Computed values

| Formula | Space group | Case | Functional | Remark | Result | lab value |
|---|---|---|---|---|---|---|
| TiHfCN | R3m, no. 160 | (11-20) surface plane, film thickness 4.7 Å | DFT-PBEsol | - | surface energy 3.54 J/m² | - |
| Ta2W2Se7Te | P1, no. 1 | - | r2SCAN+D3(BJ) | - | lattice constant a 3.404 Å; lattice constant b 5.885 Å; lattice constant c 13.60 Å | - |
| MnFe6Co | Amm2, no. 38 | neutral cobalt on the iron site (CoFe) (site 4 of 4), pure-element reservoirs, 32-atom supercell | DFT-PBEsol | - | formation energy 0.15 eV | - |
| BaN2 | C2/c, no. 15 | (010) surface plane, film thickness 4.4 Å | DFT-PBEsol | - | mean distance to the nearest neighbour 1.704 Å; distance between the film's outermost nuclei 2.853 Å; shortest distance between two atoms 1.219 Å | - |
| Li2Fe2CS | P4mm | neutral O interstitial, 24-atom cell | DFT-PBEsol | - | largest shift of a host atom 1.076 Å | - |
| HfSiC2 | Cmc21, no. 36 | neutral silicon vacancy (VSi), +1.5% biaxial strain in the (10-10) plane of the ordered structure, 32-atom supercell, referenced to the pure elements | r2SCAN+D3(BJ) | doubtful: it includes the strain energy of another functional's geometry | formation energy 4.96 eV | - |
| ZnSiN2 | P3m1, no. 156 | - | HSE06@PBE | - | computed smallest direct gap 2.088 eV | - |
| K2ZnCdO3 | P21, no. 4 | - | MACE-MPA-0 (machine-learned potential) | - | volume 17.4 Å³ per atom | - |
| SnGe4Si | P3m1, no. 156 | neutral copper interstitial (Cu_i), pure-element reservoirs, 54-atom supercell | DFT (LDA) | doubtful: it includes the strain energy of another functional's geometry | formation energy 1.03 eV | - |
| InGaAl2Se6 | R3, no. 146 | - | DFT (LDA) | - | volume 21.4 Å³ per atom | - |
| Ti2Ag | I4/mmm, no. 139 | (001) surface plane, film thickness 12.1 Å | WC | - | density of states within about 0.2 eV of the Fermi level 1.691 states/eV per atom | - |
| ZrVP | Pnma, no. 62 | (001) surface plane, film thickness 11.7 Å | DFT (LDA) | doubtful: it includes the strain energy of another functional's geometry | surface energy 2.78 J/m² | - |
| WIrO4 | P21/c | (001) surface, 5.2 Å film | DFT (LDA) | - | computed band gap 0.00 eV | - |
| monoclinic Ag2CO3 | - | (001) surface plane, film thickness 9.8 Å | DFT-r2SCAN | - | ionization energy 6.41 eV | - |
| B19 MoPt | - | (100) surface plane, film thickness 4.5 Å | DFT-PBEsol | - | density of states within about 0.2 eV of the Fermi level 1.284 states/eV per atom | - |
| GeBi2Te4 | R-3m, no. 166 | nanosheet, 2 layers thick | DFT (LDA) | - | ionization energy 4.91 eV | - |
| HfZr2CN2 | Imm2 | (010) surface, 9.1 Å film | DFT-PBEsol | - | surface energy 1.66 J/m² | - |
| hcp Pb | - | (0001) surface plane, film thickness 11.7 Å | DFT-PBE | - | work function 3.75 eV | Pb (Fm-3m): work function 4.14 eV (photoelectric) |
| CrTiHfN3 | I4mm, no. 107 | - | DFT (LDA) | - | density of states within about 0.2 eV of the Fermi level 0.359 states/eV per atom; spin polarisation near the Fermi level -7.35 %; largest spin moment on one atom 2.127 μB | - |
| α-KBH4 | F-43m, no. 216 | - | PET-MAD-S 1.6 (machine-learned potential) | - | formation energy -0.42 eV per atom | formation enthalpy -227 kJ/mol (cubic, 298 K) |
| Al4PSb3 | Cm | - | DFT (LDA) | - | computed band gap 0.54 eV | - |
| orthorhombic NiGe | Pnma | (010) surface, 5.1 Å film | PET-OMat-S (machine-learned potential) | - | surface energy 1.33 J/m² | - |
| zinc blende AlP | - | (110) surface plane, film thickness 7.7 Å | DFT-PBE | - | surface energy 0.88 J/m² | - |
| GaAl2PAs2 | Imm2, no. 44 | (010) surface plane, film thickness 18.0 Å | AM05 | - | electron affinity 4.11 eV | - |
| Ga2AlP3 | P3m1, no. 156 | substitutional silicon impurity at the gallium site (SiGa) (site 2 of 2), x_Si = 12.5% | r2SCAN+D3(BJ) | doubtful | net spin moment of the cell 0.227 μB; largest spin moment on one atom 0.023 μB | - |
| InGa2Al3N6 | Cm, no. 8 | neutral gallium vacancy (VGa) (site 2 of 2), 36 atoms per supercell | DFT-PBE | - | mean outward shift of the defect site's first shell of neighbours 0.267 Å; largest shift of a host atom 0.312 Å | - |
| MgCd2ZnS4 | P3m1 | - | DFT-PBEsol | - | volume 22.8 Å³ per atom | - |
| InGa2P3 | P3m1, no. 156 | neutral oxygen interstitial (O_i), 24 atoms per supercell | HSE06@PBE | - | computed widest gap near the Fermi level 1.755 eV; computed gap between filled and empty levels 1.755 eV | - |
| SrS | - | (001) film, about 12 Å thick, with Mg for the outermost Sr | revPBE | - | ionization energy 5.92 eV | - |
| ZrPCl | P3m1, no. 156 | neutral chlorine vacancy (VCl), 27-atom supercell at +2.4% equibiaxial strain parallel to (0001), pure elements as reservoirs | PBE+D3(BJ) | - | formation energy 3.94 eV | - |
| GeSb2Te4 | R3m, no. 160 | substitutional iodine impurity at the tellurium site (ITe) (next to 3 Sb), 1 in every 16 substituted | DFT-PBE | - | substitution energy 0.26 eV | - |
| rhombohedral CdSnO3 | - | - | DFT-PBEsol | - | volume 13.0 Å³ per atom | - |